First-principles data

1. TiPt<sub>2</sub> in Immm: DFT (PBEsol) min. optical phonon freq. at Γ (imag. as negative) 91.05 cm-1